First-principles data

crystal & space group & method & remark & result \\
\hline
Zn3AlAu2Sc3 & Cm & r²SCAN & - & ρ_calc 7.824 g/cm3; mean nearest-neighbour distance 2.658 Å; cell length a 9.909 Å; cell length b 4.389 Å; lattice parameter c 8.314 Å; lattice angle β of the conventional cell 118.0 ° \\
Bi2RbCsO5 & P1 & PBEsol & - & ρ_calc 5.828 g/cm3; mean nearest-neighbour distance 2.266 Å; cell length a 5.873 Å; cell length b 6.659 Å; lattice parameter c 6.757 Å; average distance between Cs and its 4 nearest neighbours 3.007 Å \\
SnLu2GeO7 & Imma & r²SCAN & - & ρ_calc 8.468 g/cm3; mean nearest-neighbour distance 2.003 Å; cell length a 7.118 Å; cell length b 7.134 Å; lattice parameter c 10.09 Å; average distance between Sn and its 6 nearest neighbours 2.044 Å \\
CsRbSnBr6 & F-43m & PBEsol & - & ρ_calc 4.405 g/cm3; mean nearest-neighbour distance 2.881 Å; cell length a 10.72 Å; average distance between Rb and its 12 nearest neighbours 3.790 Å; average distance between Cs and its 12 nearest neighbours 3.790 Å \\
Pt2Ti4SiGe3 & Amm2 & r²SCAN & - & ρ_calc 8.890 g/cm3; mean nearest-neighbour distance 2.486 Å; cell length a 3.825 Å; cell length b 8.962 Å; lattice parameter c 9.019 Å; average distance between Si and its 9 nearest neighbours 2.572 Å \\
Sn2Sr3BaO8 & Amm2 & HSE06 & - & ρ_calc 5.963 g/cm3; mean nearest-neighbour distance 2.165 Å; cell length a 5.777 Å; cell length b 5.777 Å; lattice parameter c 12.78 Å; average distance between Ba and its 9 nearest neighbours 2.819 Å \\
Ba3SrNi2H8 & Amm2 & HSE06 & - & ρ_calc 4.514 g/cm3; mean nearest-neighbour distance 2.082 Å; cell length a 5.609 Å; cell length b 5.605 Å; lattice parameter c 14.63 Å; average distance between Sr and its 8 nearest neighbours 2.649 Å \\
In3YLa2Se6 & C2/m & r²SCAN & - & ρ_calc 5.325 g/cm3; mean nearest-neighbour distance 3.009 Å; cell length a 7.461 Å; cell length b 12.91 Å; lattice parameter c 8.065 Å; lattice angle β of the conventional cell 107.9 ° \\
Ni8IrTa2 & C2/m & r²SCAN & - & ρ_calc 12.86 g/cm3; mean nearest-neighbour distance 2.495 Å; average distance between Ir and its 12 nearest neighbours 2.604 Å \\
AuAg3K4C8 & Fmmm & HSE06 & - & ρ_calc 3.064 g/cm3; mean nearest-neighbour distance 1.939 Å; cell length a 10.41 Å; cell length b 10.51 Å; lattice parameter c 15.31 Å; average distance between Ag and its 2 nearest neighbours 2.008 Å \\
Ni4Mn2PtFe & Amm2 & PBEsol & - & ρ_calc 10.52 g/cm3; mean nearest-neighbour distance 2.496 Å; cell length a 4.168 Å; cell length b 5.156 Å; lattice parameter c 8.745 Å; average distance between Ni and its 12 nearest neighbours 2.549 Å \\
Ta2Te3 & P21/m & PBEsol & doubtful: the cell's symmetry or starting geometry may have kept it from a lower structure & ρ_calc 9.804 g/cm3; cell length a 7.533 Å; lattice parameter c 10.19 Å; lattice angle β of the conventional cell 111.6 ° \\